Simulation summary

Compound & System & Theory & Remark & Result \\
\hline
bare (100) face of TiN & surface Ti atom (bonded to 5 N, and to As of the adsorbate; 0.1 Å below the adsorbate-free surface's top heavy atom) beside intact adsorbed AsH3, adsorbed at a surface density of 0.86 × 10¹⁴ per cm² & RPBE ΔSCF on r2SCAN+rVV10 geometries & its lab check passed, but had no case like this; its calibration, in a metal, may not carry over & E_B(Ti 2p3/2) (E_F = 0, calibrated to one experimental line) 454.76 eV \\
otherwise H-passivated 4H-SiC(000-1) & reaction BH2* → BH* + H* (decomposition of an adsorbed fragment; the group's H moves to a surface C atom that is two bonds from its site) at two neighbouring top atoms (C-BH2 and bare C), 0.98 nm² surface cell & ωB97M-V//r2SCAN+rVV10 & not checked against measurements & reaction energy, E(products) − E(reactants) -0.02 eV \\
wz-Al0.67Sc0.33N with Hf and compensating vacancies on 6.25% and 2.08% of the cation lattice sites, respectively & zero stress, single Al28Sc16Hf3N48 SQS, lowest-energy unconstrained switching path found, 48 f.u. reversed & HSE06 on r2SCAN+rVV10 geometries & - & theoretical electronic band gap (at the transition state) 2.66 eV \\
insertion channel of the gas-phase SiCl2 + RhCl3 reaction leading to Rh(SiCl3)Cl2 & - & ωB97M-V//ωB97X-D3(BJ) & this method missed its lab check on transition metals' reaction enthalpies; a ground state's spin is unsure & enthalpy change of the reaction at 298 K -314.6 kJ/mol; reaction free energy ΔG at 100 °C and 1 bar -248.8 kJ/mol; reaction free energy ΔG at 200 °C and 1 bar -230.4 kJ/mol; reaction free energy ΔG at 300 °C and 1 bar -212.2 kJ/mol; reaction free energy ΔG at 400 °C and 1 bar -194.0 kJ/mol \\
reaction 2 MoOF4(g) + 3 HCHO(g) → Mo(s) + MoO2F2(g) + 3 CO(g) + 6 HF(g) & - & r2SCAN+rVV10//rev-vdW-DF2 & this method missed its lab check, putting depositions too far uphill & reaction energy without zero-point or thermal corrections 3.64 eV; Δ_rG at 200 °C, p_i = 1 bar for every gas 0.17 eV; Δ_rG at 300 °C, p_i = 1 bar for every gas -0.52 eV; Δ_rG at 400 °C, p_i = 1 bar for every gas -1.21 eV \\
the gas-phase reaction Hf(N(CH3)2)4 → HfH(N(CH3)2)3 + CH3NCH2 & - & PBE0-D3(BJ) & - & imaginary frequency of the transition state (magnitude) 129 cm^-1; transition-state C–H bond length for the bond being broken 2.206 Å; transition-state Hf–N bond length for the bond being broken 2.414 Å; Hf-H separation at the saddle point for the nascent bond 1.934 Å \\
amorphous HfO2 with 6.7 OH per nm² & reaction O-H* + Hf(NMe2)4 → O-Hf(NMe2)3* + HNMe2 (Hf(NMe2)4 = tetrakis(dimethylamido)hafnium) at a full inhibitor layer of 1,2,4-triazole (bound by triazole + OH* → C2H2N3* + H2O; 4.2 per nm²), less one molecule per cell,, 1.19 nm² cell & r2SCAN+rVV10 & one patch of a glass that a learned potential made & H–N distance of the forming or breaking bond in the activated complex 1.53 Å; Hf–O distance of the forming or breaking bond in the activated complex 2.20 Å; shortest of the 3 reacting O–H distances at the transition state 1.11 Å; longest reacting O–H bond distance in the transition-state structure, of 3 1.22 Å; Hf–N distance of the forming or breaking bond in the activated complex 2.20 Å \\
isolated neutral Kr–Pb atom pair & lowest-energy state found, zero impact parameter, as a function of c.m. collision energy & scalar-relativistic ωB97M-V & not checked against measurements; lacks spin-orbit coupling, which matters here & r_min(E = 1 eV) 2.490 Å; r_min(E = 3 eV) 2.217 Å; r_min(E = 10 eV) 1.886 Å; r_min(E = 30 eV) 1.576 Å; r_min(E = 100 eV) 1.245 Å \\